Computed values

Rb₂S₂ (space group Immm, no. 71) was studied in r2SCAN+rVV10, where its magnetic moment equals 0.0 μB per atom. Within r2SCAN+rVV10, Ti₂CaS₄ (space group P2/m, no. 10) (remark: the magnetic order is undecided) is found to have a magnetic moment of 0.2 μB per atom. Within r2SCAN+rVV10, Cu₂SrO₂ (space group I4₁/amd, no. 141) is found to have a magnetic moment of 0.0 μB per atom. Within vdW-DF3-opt2, ZrTe₂Se (space group P2₁/m, no. 11) is found to have a magnetic moment of 0.0 μB per atom. ZrPO₃N (space group Ima2, no. 46) was studied in r2SCAN+rVV10, where its magnetic moment equals 0.0 μB per atom. CuN3 (space group I41/amd) was studied in r2SCAN meta-GGA, where its magnetic moment equals 0.0 μB per atom. Within HSE06 hybrid DFT, CaB3C4N (space group P-6m2) is found to have a magnetic moment of 0.0 μB per atom. Within r2SCAN+rVV10, YTlS₂ (space group R3̄m, no. 166) is found to have a magnetic moment of 0.0 μB per atom. Within HSE06+D3, HgBr₂ (space group Cmc2₁, no. 36) is found to have a magnetic moment of 0.0 μB per atom. Al4CO4 (space group Cm) was studied in r2SCAN meta-GGA, where its magnetic moment equals 0.0 μB per atom. Within r2SCAN+rVV10, LiI (space group Fm-3m) is found to have a magnetic moment of 0.0 μB per atom. Within r2SCAN meta-GGA, Ti₂HfO₃ (space group P6̄2m, no. 189) is found to have a magnetic moment of 0.0 μB per atom. Within r2SCAN+rVV10, Bi₂Pb₃Se₆ (space group R3̄m, no. 166) is found to have a magnetic moment of 0.0 μB per atom. Within r2SCAN meta-GGA, Li4Cu3AlP4 (space group P-43m) is found to have a magnetic moment of 0.0 μB per atom. LuSbO4 (space group P2/c) was studied in r2SCAN meta-GGA, where its magnetic moment equals 0.0 μB per atom. Within r2SCAN meta-GGA, WB2 (space group Pmmn) is found to have a magnetic moment of 0.0 μB per atom. Within HSE06+D3, PbHg2SeS2 (space group P1) is found to have a magnetic moment of 0.0 μB per atom. SrTe (space group P63/mmc) was studied in r2SCAN meta-GGA, where its magnetic moment equals 0.0 μB per atom. BaBr₂ (space group Pca2₁, no. 29) was studied in r2SCAN meta-GGA, where its magnetic moment equals 0.0 μB per atom. Cu₂PtPd (space group P6̄m2, no. 187) was studied in GGA-PBEsol, where its magnetic moment equals 0.0 μB per atom. Within HSE06 hybrid DFT, Pt₂PdS₆ (space group P2₁/c, no. 14) is found to have a magnetic moment of 0.0 μB per atom. orthorhombic SrF₂ was studied in HSE06 hybrid DFT, where its magnetic moment equals 0.0 μB per atom. LiBO₂ (space group P4₁2₁2, no. 92) was studied in r2SCAN meta-GGA, where its magnetic moment equals 0.0 μB per atom. Within r2SCAN meta-GGA, SnTi₂C MAX phase is found to have a magnetic moment of 0.0 μB per atom. Within r2SCAN+rVV10, CaF2 (space group Pnma) is found to have a magnetic moment of 0.0 μB per atom. Within r2SCAN meta-GGA, UBaNa₂OS₄ (space group Pm, no. 6) is found to have a magnetic moment of 0.0 μB per atom. Within r2SCAN meta-GGA, La₂CaSi₂Te₂ (space group P3̄m1, no. 164) is found to have a magnetic moment of 0.0 μB per atom. Na₂SiO₆ (space group P321, no. 150) was studied in r2SCAN meta-GGA, where its magnetic moment equals 0.0 μB per atom. Within r2SCAN meta-GGA, Ti₂B₂H₃ (space group R3̄m, no. 166) is found to have a magnetic moment of 0.0 μB per atom. NiTiH (space group P4/mmm, no. 123) was studied in r2SCAN meta-GGA, where its magnetic moment equals 0.4 μB per atom. Rh₂GeAs (space group Pmn2₁, no. 31) was studied in r2SCAN meta-GGA, where its magnetic moment equals 0.0 μB per atom. Within r2SCAN meta-GGA, PtRhMg₂ (space group Fm3̄m, no. 225) is found to have a magnetic moment of 0.0 μB per atom.